A neutral Ga-on-In antisite in InGa2AlP4 (P-4m2) (32-atom cell, from the pure elements) was studied in DFT (r2SCAN) (remark: doubtful: it includes the strain energy of another functional's geometry), where its formation energy equals -0.40 eV.
Within DFT (PBEsol), a neutral lithium-site vacancy (v$_{Li}$) (site 1 of 2) in Li$_{3}$Co$_{2}$VO$_{6}$ (C2/m) (24-atom host supercell, chemical potentials taken from the elemental phases) is found to have a formation energy of 2.16 eV.
Neutral antisite germanium on the nickel sublattice (GeNi) (next to 4 Ge, 4 Pt and 2 Si) in Pt$_{2}$Ni$_{2}$SiGe$_{3}$ (Pm) (32-atom host supercell, chemical potentials taken from the elemental phases) was studied in r2SCAN+rVV10 (remark: doubtful: it includes the strain energy of another functional's geometry), where its formation energy equals 2.47 eV.
Within DFT (PBEsol), a neutral Hf vacancy (site 2 of 2) in Hf3ZrO8 (Pmm2) (24-atom cell, from the pure elements) (remark: doubtful) is found to have a formation energy of 16.58 eV.
Within DFT (PBE), a neutral Ru vacancy in RuCuAl (F-43m) (24-atom cell, from the pure elements) is found to have a formation energy of -0.80 eV.
A neutral titanium-site vacancy (VTi) (site 2 of 2) in Ti$_{4}$Si$_{3}$Ge (Fmmm) (32-atom host supercell, chemical potentials taken from the elemental phases) was studied in PET-OMat-S (machine-learned potential), where its formation energy equals 1.59 eV.
Within DFT-LDA, the neutral oxygen interstitial (O$_{i}$) in hexagonal diamond silicon (36-atom host supercell, chemical potentials taken from the elemental phases) (remark: doubtful: it includes the strain energy of another functional's geometry) is found to have a formation energy of -3.10 eV.
Within DFT (r2SCAN), neutral antisite indium on the gallium sublattice (InGa) in In$_{2}$GaAlN$_{4}$ (P3m1) (32-atom host supercell, chemical potentials taken from the elemental phases) (remark: doubtful: it includes the strain energy of another functional's geometry) is found to have a formation energy of 0.90 eV.